With r2SCAN+rVV10, we obtain for an unsupported (111) thin film of fluorite-structured CeO2 (Fm-3m) with 6 cation layers (1×2 cell, bare, doped with 2 La for Ce and 1 O vacancy per 102 Å² cell, dopants in the second cation layer) (remark: not checked against measurements) a solution energy (taking up hexagonal La2O3 and giving off fluorite CeO2) of 0.069 eV per La and a Δ(E_vac,near − E_vac,far) on doping (faces near to and far from the dopants) of -0.43 eV. Calculations on an unsupported (010) nanosheet comprising 6 cationic layers of orthorhombic Pca21-ZrO2 (polar axis c, 2×1 cell, bare, doped with 2 La for Zr and 1 O vacancy per 54 Å² cell, dopants in the second cation layer) with one-shot HSE06 on r2SCAN+rVV10 orbitals and geometries (remark: not checked against measurements) yield a solution energy E_sol of La from hexagonal La2O3, with release of monoclinic ZrO2 of -0.131 eV per La. Calculations on a free-standing (101) film of 6 cation layers cut from tetragonal (P42/nmc) Hf0.5Zr0.5O2 (indexed on a 3.6 × 3.6 × 5.2 Å cell, Hf and Zr in alternate planes, bare, doped with 1 La for Hf and 1 F for O per 45 Å² cell, dopants in the outermost cation layer) with one-shot HSE06 on r2SCAN+rVV10 orbitals and geometries (remark: not checked against measurements; the doped film is only metastable) yield a ΔE_sol for host + hexagonal La2O3 + HF → La-doped host + monoclinic HfO2 + H2O of -2.926 eV per La. Calculations on an unsupported 6-cation-layer slab model of the rutile (P42/mnm) GeO2 (110) surface (2×1 cell, bare, doped with 2 La for Ge and 1 O vacancy per 36 Å² cell, dopants in the outermost cation layer) with one-shot HSE06 on r2SCAN+rVV10 orbitals and geometries (remark: not checked against measurements) yield a solution energy (taking up hexagonal La2O3 and giving off rutile GeO2) of -0.512 eV per La.